DFT results

When Fe substituting for Cr in Cr6AlP in Pm-3 (1 in 24) is calculated with LDA, the density of states within about 0.4 eV of the Fermi level is 0.764 states/eV per atom.
When a neutral titanium-site vacancy in Ti<sub>4</sub>P<sub>3</sub> in I-43d (28-atom cell) is calculated with r²SCAN, the density of states within about 0.4 eV of the Fermi level is 0.603 states/eV per atom.
We ran MS1 on LaTiO<sub>3</sub> in R-3c and found that its density of states within about 0.4 eV of the Fermi level is 0.474 states/eV per atom.
We ran PBEsol on a neutral silver-site vacancy (site 5 of 7) in Ag<sub>14</sub>GaSn in Amm2 (32-atom cell) and found that its density of states within about 0.4 eV of the Fermi level is 0.301 states/eV per atom.
We ran r²SCAN+D3(BJ)-ATM on a neutral gold-on-silver antisite (next to 9 Ag and 3 Au) in Au<sub>2</sub>Ag<sub>2</sub>In in R3m (35-atom cell) and found that its density of states within about 0.4 eV of the Fermi level is 0.304 states/eV per atom.
When a gallium-for-silicon substitution in SrPdAuSi<sub>2</sub> in I-4m2 (1 in 10) is calculated with vdW-DF2, the density of states within about 0.4 eV of the Fermi level is 0.470 states/eV per atom.
When L12 TiRh<sub>3</sub> is calculated with TM, the density of states within about 0.4 eV of the Fermi level is 0.878 states/eV per atom.
We ran LDA on Zr<sub>3</sub>PdNiCuAl<sub>3</sub> in P-6 and found that its density of states within about 0.4 eV of the Fermi level is 0.660 states/eV per atom.
When a copper-for-aluminum substitution in WAl<sub>12</sub> in Im-3 (1 in 48) is calculated with r²SCAN, the density of states within about 0.4 eV of the Fermi level is 0.356 states/eV per atom.
We ran TM on Hf substituting for Ta (next to 8 W) in Ta4W3Ir in Pmmm (4.17% Hf) and found that its density of states within about 0.4 eV of the Fermi level is 0.534 states/eV per atom.
We ran HISS on Rh4Ge3Si in Pm and found that its density of states within about 0.4 eV of the Fermi level is 0.313 states/eV per atom.
We ran r²SCAN+rVV10 on a phosphorus-for-sulfur substitution (4-fold site) in SnS in Amm2 (1 in 12) and found that its density of states within about 0.4 eV of the Fermi level is 0.212 states/eV per atom.